Calculated properties

DFT (r2SCAN) predicts that orthorhombic Y₂SiAs (Cmcm) has a first-neighbor distance r(Si–Si) of 2.57 Å and a minimum yttrium–arsenic bond distance d_min of 2.78 Å.

r2SCAN+U predicts that Ca2FeIrO6 (C2/m) has a minimum iridium–oxygen bond distance d_min of 1.96 Å, a minimum iron–oxygen bond distance d_min of 1.99 Å and a minimum calcium–oxygen bond distance d_min of 2.31 Å.

DFT (r2SCAN) gives monoclinic La₂YbRhO₆ (P2₁/c) a minimum rhodium–oxygen bond distance d_min of 2.06 Å, a minimum ytterbium–oxygen bond distance d_min of 2.19 Å and a minimum lanthanum–oxygen bond distance d_min of 2.40 Å.

r2SCAN+rVV10 gives hexagonal ordered Cs₂Rb₀.₅Na₀.₅As (P6̄m2) a minimum sodium–arsenic bond distance d_min of 3.35 Å, a minimum rubidium–arsenic bond distance d_min of 3.35 Å and a first-neighbor distance r(Cs–Cs) of 3.78 Å.

DFT (r2SCAN) gives CsNb6S8 (P-3) a minimum niobium–sulfur bond distance d_min of 2.46 Å and a minimum cesium–sulfur bond distance d_min of 3.31 Å.

DFT (r2SCAN) gives trigonal ZnScInF₆ (P312) a minimum scandium–fluorine bond distance d_min of 2.03 Å, a minimum zinc–fluorine bond distance d_min of 2.04 Å and a minimum indium–fluorine bond distance d_min of 2.77 Å.

DFT (r2SCAN) gives Sc2Zr2SbAs (I4mm) a minimum scandium–arsenic bond distance d_min of 2.79 Å, a first-neighbor distance r(Zr–Zr) of 2.87 Å and a minimum scandium–antimony bond distance d_min of 2.90 Å.

DFT (r2SCAN) gives orthorhombic Rh₂Al (Cmcm) a minimum rhodium–aluminum bond distance d_min of 2.47 Å.

DFT (r2SCAN) predicts that hexagonal LuIr₃B₂ (P6/mmm) has a minimum iridium–boron bond distance d_min of 2.20 Å and a first-neighbor distance r(Lu–Lu) of 3.11 Å.

r2SCAN+U predicts that BiCrIrO6 (P42nm) has a minimum iridium–oxygen bond distance d_min of 1.96 Å, a minimum chromium–oxygen bond distance d_min of 1.97 Å and a minimum bismuth–oxygen bond distance d_min of 2.13 Å.

DFT (r2SCAN) gives CaRhPdGa2 (I-4m2) a minimum palladium–gallium bond distance d_min of 2.47 Å, a minimum rhodium–gallium bond distance d_min of 2.47 Å and a minimum calcium–gallium bond distance d_min of 3.23 Å.

DFT (r2SCAN) predicts that Ba2SrCu2 (P4/mbm) has a first-neighbor distance r(Cu–Cu) of 2.49 Å, a minimum barium–copper bond distance d_min of 3.39 Å and a minimum strontium–copper bond distance d_min of 3.53 Å.